Computed values

We ran HSE06 ΔSCF on r²SCAN geometries on a Ga atom (neighbours O at 1.84, 1.86 and 1.89 Å; H at 1.65 Å; nearest metal Zn at 2.86 Å; 1.65 Å from the defect) at an O vacancy holding two H (charge 0; as two H on metals; the missing O was bonded to 1 In and 2 Ga; nearest metals Ga at 1.6 Å, In at 2.2 Å, Ga at 2.5 Å, Zn at 2.9 Å and Ga at 3.6 Å) in amorphous InGaZnO4 of low density (5.53 g/cm³) (remark: not checked against measurements; a learned potential made the glass) and found that its core-level Ga 2p binding-energy shift (relative to its element's mean in the defect-free film) is -0.03 eV.